Simulation summary

RPBE on r2SCAN geometries run on Al3Ni2 in P-3m1, vacancy-mediated migration of Li, occupying the Ni lattice site, associated with a missing Ni atom (remark: not checked against measurements) finished: impurity–vacancy binding energy (positive if attractive) = 0.06 eV